Calculated properties

Mn3VAl2B4 (Cm) | r²SCAN | N(E) within ~0.4 eV of E_F: 0.398 states/eV per atom | E_mix (ref. Mn2AlB2 and V2AlB2, both Cmmm): 5.416 meV atom⁻¹
SrMgCuSb2 (P3m1), Ge substituting for Sb (next to 1 Cu and 3 Mg), 1 in 12 | PBE | N(E) within ~0.4 eV of E_F: 0.463 states/eV per atom